{"formula": "Mo4SSe7", "sg": "Pm", "case": "-1.5% biaxial strain in the (001) plane", "xc": "r2SCAN+D3(BJ)", "longest distance from S to its first shell of neighbours [Å]": 2.401, "strain normal to the (001) plane [%]": 0.672}
{"formula": "C14 HfFe2", "xc": "PBE", "magnetic moment [μB/atom]": 1.02, "experiment": "HfFe2 (MgCu2 type, Fd-3m): saturation moment per atom = 0.973 μB"}
{"formula": "BiTaC2", "sg": "No. 156", "case": "in the BiVC2 lattice", "xc": "LDA", "density of states within about 0.2 eV of the Fermi level [states/eV per atom]": 0.359}
{"formula": "ordered Mg0.4Zn0.6O", "sg": "No. 160", "xc": "SevenNet-l3i5 (machine-learned potential)", "bulk modulus [GPa]": 125}
{"formula": "BaSnN2C2S2Cl2", "sg": "No. 6", "xc": "PBEsol", "shortest distance from Sn to its first shell of neighbours [Å]": 2.580, "longest distance from Sn to its first shell of neighbours [Å]": 2.957}
{"formula": "ScInO3", "sg": "No. 161", "xc": "PBE", "hole mass (harmonic mean over directions) [m_e]": 1.798}
{"formula": "Mg4FeAlO7", "sg": "No. 194", "xc": "PBE+U", "largest spin moment on one atom [μB]": 4.330}
{"formula": "KBiHf2O6", "sg": "No. 25", "case": "-1.5% uniaxial deformation along [100]", "xc": "PBEsol", "energy relative to the unstrained cell [meV/atom]": 2.441, "uniaxial stress, positive in tension [GPa]": -3.565}
{"formula": "rutile germanium oxide", "xc": "LDA", "formation energy [eV/atom]": -2.06, "experiment": "formation enthalpy = -580 kJ/mol, or -2 eV/atom (α, tetragonal)"}
{"formula": "diamond cubic elemental silicon", "xc": "r2SCAN", "Poisson's ratio (Hill average)": 0.216, "Vickers hardness (empirical estimate) [GPa]": 10.37, "longitudinal speed of sound in a polycrystal [km/s]": 9.044, "transverse speed of sound in a polycrystal [km/s]": 5.444, "elastic Debye temperature [K]": 659.0, "experiment": "Poisson's ratio = 0.27 (298 K), microindentation hardness = 1150 kgf/mm², longitudinal speed of sound = 9.05 km/s, transverse speed of sound = 5.845 km/s (diamond, 298 K), Debye temperature = 625 K (diamond type)"}
{"formula": "ordered Sn0.5Si0.125Ge0.375", "sg": "No. 156", "case": "+3.6% [0001]/[11-20] shear strain", "xc": "r2SCAN", "density of states within about 0.2 eV of the Fermi level [states/eV per atom]": 0.019}
{"formula": "KScHf2O6", "sg": "No. 123", "xc": "PBE", "remark": "doubtful", "hole mass (harmonic mean over directions) [m_e]": 1.251}
{"formula": "ordered Pb3Cd0.5Zn0.5Se4", "sg": "No. 10", "xc": "PET-OMAD-S (machine-learned potential)", "bulk modulus [GPa]": 53}
{"formula": "CsVMo2O8", "sg": "No. 164", "xc": "PBEsol+U", "largest spin moment on one atom [μB]": 1.480}
{"formula": "SbB2N3", "sg": "No. 8", "case": "in the AlB2N3 lattice", "xc": "PBE", "mean distance to the nearest neighbour [Å]": 1.573}
{"formula": "VReS2Te2", "sg": "Pm", "xc": "PBE+D3(BJ)", "formation energy [eV/atom]": -0.42}